Relaxed structures from a DFT study of randomly placed Mo atoms on Ni sites in NiAl (Pm-3m); 11.8 per 100 lattice sites, or 24% of the Ni sites

They can include metastable forms, forms that only their symmetry keeps from distorting, and reference structures, such as a clean host or a free molecule. Many lattices were held, and may come from another functional. Learned potentials proposed many of the starting structures, and made any amorphous part.

A periodic cell (106 Al, 25 Mo and 81 Ni atoms), relaxed in PBEsol with the lattice free:
212
Lattice="0.0055 -11.768 5.7792 2.9659 -5.9164 -11.6199 14.679 2.9308 2.881" pbc="T T T"
Al 4.486 -7.263 -10.184
Ni 8.898 -5.958 -8.854
Mo 3.141 -8.904 -8.777
Ni 5.952 -8.852 -8.835
Ni 2.906 -5.877 -8.753
Ni 5.941 -5.826 -8.823
Ni 11.639 -5.873 -8.688
Al 4.623 -10.521 -7.467
Al 7.48 -4.556 -7.511
Al 4.463 -13.337 -7.361
Al 7.414 -7.358 -7.398
Al 10.226 -7.4 -7.356
Al 4.465 -7.251 -7.354
Al 4.388 -4.427 -7.359
Al 7.417 -10.365 -7.341
Al 13.13 -7.336 -7.314
Al 10.241 -4.482 -7.284
Al 16.224 -4.477 -7.305
Al 13.197 -4.547 -7.217
Ni 8.913 -11.853 -5.871
Mo 14.68 -8.962 -5.928
Mo 5.895 -8.893 -5.924
Ni 8.838 -8.773 -5.918
Ni 11.662 -8.838 -5.897
Ni 11.56 -6 -5.895
Ni 14.759 -5.954 -5.886
Ni 2.981 -14.717 -5.831
Ni 5.893 -14.694 -5.814
Mo 3.037 -11.759 -5.81
Ni 5.891 -11.793 -5.823
Mo 11.875 -11.824 -5.835
Ni 3.004 -8.924 -5.827
Ni 8.822 -5.91 -5.823
Mo 5.932 -5.809 -5.814
Mo 6.164 -3.059 -5.803
Mo 8.677 -2.993 -5.786
Ni 11.706 -3.02 -5.802
Ni 3.045 -2.904 -5.788
Mo 14.66 -2.991 -5.586
Mo 2.914 -5.856 -5.536
Al 16.387 -10.34 -4.469
Al 13.066 -7.397 -4.456
Al 16.225 -7.425 -4.474
Al 7.399 -16.166 -4.428
Al 10.32 -16.187 -4.385
Al 4.403 -16.147 -4.385
Al 7.299 -13.238 -4.38
Al 7.434 -10.3 -4.443
Al 10.274 -10.19 -4.414
Al 10.228 -7.393 -4.377
Al 12.978 -4.608 -4.439
Al 16.362 -4.59 -4.405
Al 10.463 -13.399 -4.273
Al 4.548 -13.216 -4.349
Al 4.469 -10.308 -4.255
Al 4.524 -7.562 -4.264
Al 7.428 -7.427 -4.32
Al 10.26 -4.522 -4.3
Al 1.322 -4.153 -4.309
Al 10.31 -1.466 -4.338
Al 13.076 -1.371 -4.346
Al 16.183 -1.268 -4.306
Al 13.167 -13.509 -4.246
Al 12.997 -10.081 -4.189
Al 4.586 -4.313 -4.178
Al 7.465 -4.596 -4.086
Mo 14.693 -11.775 -3.082
Mo 2.879 -5.954 -3.102
Mo 14.736 -3.068 -3.088
Mo 2.932 -14.615 -2.966
Mo 8.915 -11.779 -3.002
Ni 14.728 -8.811 -2.984
Mo 14.627 -5.97 -2.989
Ni 5.885 -14.73 -2.919
Ni 8.847 -14.696 -2.942
Ni 11.779 -11.794 -2.891
Ni 2.996 -11.727 -2.888
Ni 5.973 -11.705 -2.897
Ni 6.002 -8.935 -2.885
Ni 11.676 -5.999 -2.896
Ni 8.912 -2.982 -2.881
Ni 11.734 -2.996 -2.876
Ni 5.992 -2.849 -2.884
Ni 11.802 -14.913 -2.807
Ni 14.716 -14.785 -2.821
Ni 2.959 -8.919 -2.798
Ni 8.855 -8.845 -2.844
Ni 11.616 -8.734 -2.805
Ni 8.887 -6.054 -2.774
Ni 5.901 -6.045 -2.829
Mo 3.025 -2.848 -2.805
Al 7.36 -13.143 -1.574
Al 10.372 -13.282 -1.453
Al 16.187 -13.304 -1.527
Al 4.484 -13.184 -1.469
Al 1.454 -10.375 -1.473
Al 13.178 -10.266 -1.466
Al 1.42 -7.497 -1.478
Al 4.453 -7.467 -1.453
Al 13.157 -7.425 -1.453
Al 13.271 -1.453 -1.518
Al 10.248 -1.448 -1.514
Al 13.17 -13.275 -1.449
Al 4.466 -10.344 -1.446
Al 7.418 -10.325 -1.427
Al 10.329 -10.303 -1.439
Al 16.045 -10.178 -1.445
Al 7.37 -7.447 -1.429
Al 10.26 -7.395 -1.364
Al 16.146 -7.419 -1.399
Al 16.079 -4.725 -1.382
Al 4.415 -4.582 -1.436
Al 7.403 -4.508 -1.444
Al 10.272 -4.49 -1.437
Al 13.158 -4.521 -1.415
Al 1.484 -4.405 -1.439
Al 7.517 -1.409 -1.447
Al 1.476 -1.325 -1.409
Al 4.228 -1.205 -1.268
Mo 5.825 -2.889 -0.159
Ni 14.658 -11.767 -0.081
Ni 2.915 -11.742 -0.1
Ni 5.911 -8.912 -0.081
Ni 2.867 -6.075 -0.092
Ni 8.821 -2.972 -0.073
Ni 5.909 -11.811 -0.006
Ni 8.89 -11.794 -0.038
Ni 11.782 -11.735 -0.035
Ni 2.947 -8.914 -0.042
Ni 8.851 -8.899 0.032
Ni 11.738 -8.826 -0.027
Ni 14.558 -8.845 0.031
Ni 14.611 -6.097 0.009
Ni 8.79 -6.005 0.017
Ni 5.913 -5.925 -0.049
Ni 11.729 -5.923 0.015
Ni 14.689 -3.007 -0.034
Mo 11.781 -0.036 0.03
Ni 5.937 0.077 -0.008
Ni 8.851 0.154 -0.008
Ni 2.931 -2.893 0.059
Ni 2.816 0.189 0.116
Ni 14.71 0.203 0.064
Mo 11.761 -2.893 0.18
Al 4.405 -13.17 1.345
Al 4.424 -7.484 1.33
Al 1.557 -4.536 1.327
Al 1.486 -13.174 1.399
Al 1.462 -10.352 1.377
Al 4.403 -10.306 1.38
Al 7.365 -10.31 1.4
Al 10.339 -10.331 1.387
Al 13.181 -10.298 1.409
Al 16.099 -10.256 1.441
Al 1.443 -7.465 1.352
Al 7.36 -7.484 1.376
Al 10.295 -7.395 1.42
Al 10.142 -4.551 1.392
Al 13.329 -4.602 1.421
Al 4.35 -4.485 1.358
Al 7.367 -4.419 1.374
Al 4.389 -1.386 1.43
Al 7.335 -1.426 1.361
Al 7.475 -13.119 1.535
Al 13.159 -7.407 1.458
Al 10.054 -1.32 1.471
Al 13.483 -1.334 1.482
Al 10.264 1.47 1.525
Al 13.241 1.532 1.51
Ni 2.961 -6.084 2.676
Mo 11.761 -2.913 2.672
Ni 14.568 -11.684 2.846
Ni 2.856 -8.894 2.769
Ni 5.864 -8.88 2.845
Ni 8.945 -8.923 2.77
Ni 11.767 -8.836 2.813
Mo 5.882 -5.974 2.85
Ni 8.771 -5.968 2.803
Ni 14.723 -6.042 2.81
Ni 0.077 -5.917 2.796
Ni 5.855 -2.969 2.776
Ni 14.728 -3.022 2.799
Ni 8.736 -2.839 2.781
Mo 5.861 -11.768 2.943
Ni 2.918 -11.682 2.863
Ni 8.883 -11.678 2.864
Ni 11.707 -11.728 2.874
Ni 14.633 -8.869 2.876
Ni 11.7 -5.907 2.857
Ni 11.732 0.006 2.925
Ni 14.867 0.075 2.895
Al 10.099 -4.355 4.1
Al 7.496 -7.477 4.182
Al 10.307 -7.47 4.212
Al 13.316 -4.52 4.216
Al 13.315 -1.464 4.243
Al 7.443 -10.253 4.292
Al 10.324 -10.262 4.308
Al 1.457 -10.244 4.322
Al 4.3 -10.221 4.333
Al 13.216 -10.237 4.321
Al 4.271 -7.373 4.267
Al 13.163 -7.375 4.324
Al 7.312 -4.351 4.271
Ni 14.728 -8.788 5.749
Mo 5.9 -8.723 5.738
Ni 14.713 -5.977 5.674
Ni 0.025 -11.723 5.763
Ni 8.836 -8.839 5.755
Ni 11.718 -8.844 5.817
Mo 11.478 -5.765 5.941
Al 13.293 -7.427 7.187

A periodic cell (106 Al, 25 Mo and 81 Ni atoms), relaxed in PBEsol with the lattice free:
212
Lattice="-2.8671 5.8448 -12.0099 2.8726 -11.6792 -6.0011 -14.3743 -2.9267 0.0077" pbc="T T T"
Al -13.048 -7.379 -16.776
Al -9.945 -7.339 -16.655
Al -4.289 -7.236 -16.667
Al -7.236 -7.32 -16.541
Al -4.3 -4.292 -16.527
Al -1.445 -4.348 -16.533
Ni -8.592 -8.799 -15.02
Mo -11.544 -8.598 -15
Mo -11.523 -6.034 -14.996
Ni -0.019 -5.853 -15.02
Ni -8.627 -5.849 -14.976
Mo -5.733 -5.825 -15
Ni -2.837 -5.782 -14.996
Mo -8.802 -2.951 -14.958
Ni -2.886 -2.956 -14.966
Mo -14.213 -5.905 -14.945
Ni -14.3 -2.965 -14.927
Mo -11.24 -2.998 -14.893
Ni -5.773 -2.911 -14.913
Ni -2.94 -0.083 -14.882
Al -10.005 -10.247 -13.494
Al -7.186 -7.347 -13.467
Al -1.414 -7.269 -13.483
Al -4.336 -1.495 -13.459
Al -1.51 -1.454 -13.487
Al -15.869 -1.405 -13.508
Al -12.879 -1.337 -13.491
Al -4.353 1.463 -13.514
Al -12.978 -10.245 -13.433
Al -9.888 -7.397 -13.363
Al -4.388 -7.33 -13.411
Al -1.504 -4.451 -13.443
Al -7.189 -4.431 -13.374
Al -4.308 -4.37 -13.432
Al -7.167 -1.451 -13.431
Al -9.982 1.405 -13.405
Al -12.798 -4.427 -13.293
Al -9.974 -1.283 -13.317
Al -7.137 1.305 -13.342
Al -13.023 -7.481 -13.223
Al -9.997 -4.594 -13.243
Ni -2.911 -8.756 -12.06
Ni -14.407 0.06 -12.067
Ni -2.969 0.138 -12.11
Ni -2.915 2.96 -12.068
Ni -11.395 -8.878 -12.007
Ni -0.025 -8.723 -12.004
Ni -11.421 -6.078 -11.954
Ni -2.955 -5.986 -12.036
Ni -5.76 -5.899 -11.986
Ni -8.575 -2.929 -12.011
Mo -14.349 -2.842 -12.013
Ni -11.424 -2.771 -12.016
Ni -5.677 -0.052 -11.979
Ni -11.473 0.111 -11.955
Ni -11.48 2.804 -11.985
Ni -14.381 2.856 -12.038
Ni -8.584 2.891 -12.022
Ni -5.718 2.913 -12.029
Ni -8.518 -8.875 -11.947
Ni -5.794 -8.818 -11.924
Ni -0.095 -5.971 -11.914
Ni -2.959 -2.952 -11.945
Ni -5.713 -2.906 -11.949
Ni -8.581 -5.954 -11.817
Mo -14.464 -5.87 -11.799
Ni -8.56 0.065 -11.821
Al -12.935 -10.265 -10.554
Al -1.632 -4.655 -10.595
Al -12.764 -4.406 -10.602
Al -10.013 -4.425 -10.558
Al -1.658 -1.181 -10.605
Al -15.868 1.468 -10.584
Al -4.298 4.467 -10.602
Al -9.967 -10.29 -10.539
Al -1.46 -10.148 -10.48
Al -12.85 -7.471 -10.512
Al -10 -7.423 -10.495
Al -7.147 -7.371 -10.484
Al -1.507 -7.369 -10.532
Al -4.339 -7.306 -10.49
Al -4.356 -4.463 -10.519
Al -7.147 -4.416 -10.538
Al -9.987 -1.363 -10.541
Al -7.121 -1.426 -10.526
Al -4.332 -1.402 -10.5
Al -12.991 -1.252 -10.517
Al -12.955 1.48 -10.51
Al -10.031 1.485 -10.478
Al -7.153 1.47 -10.506
Al -4.298 1.48 -10.528
Al -1.494 1.577 -10.517
Al -7.169 -10.277 -10.447
Al -4.265 -10.017 -10.354
Ni -0.046 -5.929 -9.177
Ni -8.541 -2.91 -9.25
Mo -0.197 -2.907 -9.2
Ni -8.559 -8.85 -9.072
Ni -11.486 -5.889 -9.117
Ni -8.562 -5.893 -9.068
Ni -5.789 -5.913 -9.06
Ni -5.736 -2.948 -9.086
Ni -14.427 -2.832 -9.112
Mo -11.507 -2.822 -9.143
Ni -8.676 2.983 -9.105
Mo -5.762 3.055 -9.07
Mo -11.476 -11.672 -8.983
Ni -11.444 -8.838 -9.025
Ni -0.033 -8.728 -9.024
Ni -2.82 -8.612 -8.981
Mo -2.761 -2.918 -9.005
Ni -8.593 0.017 -9.02
Ni -11.509 0.052 -9.039
Ni -5.721 0.058 -8.962
Ni -2.86 2.98 -9.04
Ni -8.602 -11.698 -8.898
Mo -5.644 -11.722 -8.938
Ni -5.781 -8.731 -8.93
Ni -2.939 -5.872 -8.944
Ni -14.448 0.102 -8.936
Ni -2.895 0.065 -8.919
Al -12.99 -7.409 -7.773
Al -9.99 -7.366 -7.753
Al -9.971 -4.334 -7.81
Al -13.024 -4.28 -7.715
Al -7.18 -1.606 -7.694
Al -7.276 1.615 -7.657
Al -1.427 -10.143 -7.57
Al -7.197 -4.363 -7.611
Al -9.992 -1.48 -7.597
Al -10.037 1.472 -7.559
Al -10.063 -13.179 -7.479
Al -7.194 -10.195 -7.478
Al 1.375 -10.142 -7.483
Al -4.305 -10.023 -7.518
Al -7.22 -7.32 -7.533
Al -4.38 -7.294 -7.519
Al -1.379 -7.303 -7.526
Al 1.374 -7.254 -7.501
Al -1.342 -4.553 -7.495
Al -4.382 -4.377 -7.527
Al -4.324 -1.453 -7.49
Al -12.975 -1.431 -7.499
Al -1.425 1.523 -7.51
Al -4.292 1.553 -7.54
Al -9.983 -10.189 -7.447
Al -1.448 -1.279 -7.403
Ni -5.74 -11.721 -6.129
Mo -2.946 -11.614 -6.094
Ni -5.832 -5.809 -6.142
Ni -11.411 -0.045 -6.083
Ni -8.582 -11.761 -6.035
Ni -11.539 -11.58 -6
Ni 0.033 -11.503 -6.026
Ni -8.608 -8.692 -5.967
Ni -5.811 -8.715 -5.957
Ni -2.858 -8.715 -6.047
Ni -0.026 -8.69 -5.96
Mo -11.514 -8.508 -5.98
Mo -2.865 -5.899 -6.001
Mo -11.535 -5.836 -5.981
Mo -8.833 -5.779 -6.049
Mo -11.445 -3.126 -5.99
Ni -8.623 -2.95 -6.044
Ni -2.791 -2.976 -6.018
Ni -14.362 -2.891 -5.954
Ni -5.804 -2.899 -6.016
Mo 0.206 -2.937 -6.004
Ni -14.327 -0.017 -5.994
Mo -8.435 -0.047 -6.016
Mo -5.969 0.06 -6.039
Ni -2.914 0.189 -6.038
Ni 0.046 -5.886 -5.895
Al -7.16 -10.37 -4.69
Al -4.414 -4.505 -4.655
Al -4.272 -1.36 -4.677
Al -10.015 -10.185 -4.615
Al -7.166 -7.159 -4.591
Al -1.456 -1.368 -4.563
Al -4.359 -10.179 -4.549
Al -4.339 -7.321 -4.477
Al -7.18 -4.406 -4.516
Al -12.883 -1.47 -4.503
Al -1.454 1.492 -4.543
Al -1.437 -7.35 -4.405
Al 1.434 -7.289 -4.414
Al -1.376 -4.461 -4.433
Al -7.186 -1.679 -4.439
Al -10.045 -1.534 -4.408
Al -12.998 -7.377 -4.187
Al -10.02 -7.277 -4.222
Al -10.002 -4.35 -4.211
Al -13.018 -4.284 -4.249
Ni -5.698 -0.043 -3.07
Ni -2.867 0.036 -3.075
Ni -2.893 -5.881 -3.001
Mo -5.537 -2.99 -2.952
Mo -3.032 -2.923 -3.047
Ni -0.097 -2.847 -2.978
Ni -5.727 -5.857 -2.938
Ni -11.594 -5.793 -2.891
Ni -8.528 -5.81 -2.938
Ni -14.486 -2.874 -2.921
Ni -11.49 -2.911 -2.933
Ni -8.519 -3.017 -2.822
Al -10.067 -4.391 -1.453
Al -12.998 -4.347 -1.472
Al -10.061 -1.545 -1.478
Al -1.497 -1.416 -1.498
Al -7.189 -1.627 -1.396
Al -4.208 -1.311 -1.419
Ni -0.142 -0.012 -0.115

A periodic cell (106 Al, 25 Mo and 81 Ni atoms), relaxed in PBEsol with the lattice free:
212
Lattice="-0.0108 -5.9763 11.6816 -8.667 8.9661 5.8496 -11.5427 -8.9636 -2.9089" pbc="T T T"
Al -10.088 -7.597 -1.477
Ni -14.423 -5.789 -0.054
Ni -8.633 -2.956 -0.05
Mo -11.547 -6.002 0.044
Ni -8.62 -5.956 -0.027
Ni -5.822 -3.07 0.014
Ni -11.56 -9.067 0.064
Al -9.894 -7.712 1.226
Al -13.212 -7.474 1.326
Al -7.239 -4.511 1.425
Al -10.033 -4.296 1.422
Al -4.378 -4.555 1.451
Al -15.859 -4.389 1.501
Al -12.999 -4.368 1.509
Al -12.9 -1.481 1.469
Al -1.516 -1.503 1.497
Al -7.19 -1.671 1.572
Al -4.399 -1.714 1.55
Al -10.002 -1.509 1.553
Al -1.498 1.238 1.584
Al -4.36 1.626 1.589
Mo -11.38 -6.166 2.803
Ni -11.558 -11.874 2.943
Mo -11.586 -8.806 2.927
Mo -8.793 -6.039 2.939
Ni -5.779 -3.22 2.923
Ni -2.932 -3.117 2.922
Ni -14.413 -2.939 2.898
Ni -17.368 -0.067 2.94
Ni -5.751 -0.064 2.913
Ni -3.065 -0.115 2.932
Mo -14.469 -0.003 2.884
Ni -8.563 0.011 2.927
Ni -5.798 3.221 2.922
Ni -8.609 -8.983 2.969
Ni -5.848 -5.988 2.971
Ni -14.422 -5.876 2.974
Ni -8.582 -3.098 3.02
Ni -17.368 -2.945 2.957
Ni -11.509 -2.943 2.978
Ni -11.52 -0.007 2.994
Mo -8.868 3.068 2.996
Al -4.346 1.72 4.232
Al -4.366 -1.717 4.276
Al -7.143 -1.602 4.316
Al -7.16 1.509 4.3
Al -12.988 -10.451 4.421
Al -10.115 -10.418 4.433
Al -4.345 -4.568 4.409
Al -15.853 -4.398 4.43
Al -12.986 -4.448 4.407
Al -15.859 -1.582 4.37
Al -18.785 -1.467 4.425
Al -12.998 -1.492 4.406
Al -10.023 -1.498 4.363
Al -1.525 -1.547 4.359
Al -13.08 1.424 4.44
Al -15.94 1.538 4.369
Al -13.086 4.482 4.375
Al -7.267 4.653 4.434
Al -7.181 -7.541 4.456
Al -13.101 -7.36 4.534
Al -7.202 -4.531 4.466
Al -10.064 -4.422 4.492
Al -9.986 1.224 4.524
Al -10.058 4.748 4.537
Al -9.992 -7.579 4.614
Ni -17.204 -0.147 5.718
Ni -8.384 -0.085 5.717
Ni -14.508 -8.934 5.812
Ni -5.798 -2.992 5.823
Ni -14.545 -0.031 5.822
Mo -5.568 0.01 5.805
Mo -3.089 0.04 5.836
Ni -14.509 3.012 5.82
Mo -11.509 2.955 5.762
Ni -11.529 -12.001 5.888
Ni -11.57 -8.856 5.853
Ni -8.593 -6.042 5.882
Ni -5.747 -6.002 5.913
Ni -14.465 -5.865 5.947
Ni -11.547 -5.936 5.851
Ni -14.452 -3.007 5.905
Ni -8.596 -2.951 5.857
Ni -2.974 -2.966 5.871
Ni -17.253 -2.899 5.89
Ni -11.624 -0.01 5.881
Ni -8.649 3.026 5.858
Mo -5.841 3.069 5.884
Ni -11.585 5.969 5.921
Ni -8.678 6.192 5.902
Ni -8.59 -9.048 5.961
Mo -11.512 -2.916 5.961
Al -12.983 -10.267 7.182
Al -9.94 -1.286 7.16
Al -9.974 1.412 7.231
Al -15.878 1.453 7.248
Al -10.152 -10.452 7.25
Al -15.906 -7.453 7.317
Al -12.982 -7.451 7.304
Al -10.077 -7.483 7.327
Al -7.229 -7.52 7.312
Al -4.378 -7.546 7.295
Al -10.11 -4.607 7.319
Al -7.221 -4.468 7.278
Al -15.929 -4.396 7.347
Al -4.356 -4.443 7.323
Al -1.583 -4.317 7.29
Al -18.745 -1.495 7.307
Al -15.876 -1.48 7.344
Al -13.148 -1.495 7.345
Al -7.154 -1.476 7.329
Al -13.114 1.512 7.273
Al -10.094 4.574 7.304
Al -7.27 4.663 7.345
Al -12.958 -4.47 7.367
Al -4.351 -1.625 7.408
Al -7.194 1.427 7.379
Al -4.355 1.682 7.487
Ni -8.683 -9.113 8.661
Ni -5.82 -9.061 8.702
Ni -11.506 -8.975 8.677
Ni -14.443 -8.917 8.744
Ni -2.954 -6.05 8.728
Ni -8.665 -5.944 8.738
Ni -5.818 -2.978 8.736
Mo -8.76 -2.905 8.729
Mo -11.575 -0.004 8.729
Ni -14.494 0.056 8.73
Ni -11.575 2.954 8.691
Mo -11.751 -11.958 8.816
Ni -8.795 -11.939 8.781
Ni -11.508 -6.085 8.796
Ni -17.346 -5.949 8.756
Mo -14.442 -5.942 8.812
Ni -14.473 -3.046 8.835
Ni -11.544 -2.927 8.821
Ni -17.32 -2.84 8.781
Ni -2.858 -2.847 8.793
Ni -5.724 -0.066 8.798
Ni -8.646 0.024 8.842
Mo -8.675 3.015 8.834
Ni -5.813 3.153 8.811
Ni -8.737 6.041 8.766
Mo -5.781 -5.981 8.901
Al -1.531 -4.577 10.045
Al -4.312 -7.76 10.109
Al -7.256 -7.74 10.087
Al -10.053 -7.569 10.124
Al -4.299 -4.241 10.139
Al -7.247 -10.517 10.179
Al -10.088 -10.371 10.242
Al -16.018 -4.501 10.247
Al -10.13 -4.516 10.227
Al -18.69 -4.29 10.197
Al -15.875 -1.467 10.238
Al -13.047 -1.498 10.223
Al -4.314 -1.457 10.232
Al -7.118 1.446 10.217
Al -15.895 -7.488 10.251
Al -12.97 -7.478 10.27
Al -12.842 -4.557 10.254
Al -7.197 -4.22 10.259
Al -7.209 -1.476 10.257
Al -10.143 -1.438 10.323
Al -13.048 1.525 10.251
Al -10.219 1.485 10.305
Al -10.212 4.55 10.287
Al -7.194 4.648 10.261
Al -12.972 -10.152 10.368
Ni -11.366 -6.175 11.613
Mo -8.433 -6.051 11.615
Ni -5.748 -0.064 11.621
Ni -17.412 -6.021 11.668
Ni -14.488 -6.011 11.708
Mo -5.751 -6.02 11.659
Mo -3.152 -6.02 11.666
Mo -14.427 -3.107 11.689
Ni -11.539 -3.014 11.714
Ni -8.738 -2.983 11.707
Ni -17.346 -2.924 11.689
Mo -2.643 -2.913 11.74
Ni -14.472 -0.07 11.734
Ni -11.679 -0.004 11.663
Ni -8.617 0.076 11.656
Ni -14.472 -8.855 11.806
Ni -11.487 -8.867 11.776
Ni -5.688 -2.873 11.798
Ni -11.634 3.031 11.786
Mo -8.665 3.002 11.801
Al -10.095 -1.361 12.993
Al -15.976 -7.475 13.126
Al -10.063 -4.664 13.052
Al -12.844 -4.635 13.08
Al -18.775 -4.508 13.129
Al -13.012 -1.52 13.126
Al -7.251 -1.444 13.103
Al -7.081 1.343 13.088
Al -10.285 1.356 13.116
Al -16.049 -4.492 13.156
Al -7.181 -4.341 13.208
Al -15.897 -1.58 13.183
Al -4.31 -1.343 13.179
Mo -8.687 2.952 14.335
Ni -11.585 -0.173 14.493
Ni -14.434 -3.057 14.565
Ni -8.671 0.032 14.589
Ni -5.77 0.008 14.613
Mo -11.323 -3.032 14.67
Al -10.188 1.459 16.009
Al -7.239 1.486 16.048
Ni -8.703 2.987 17.426
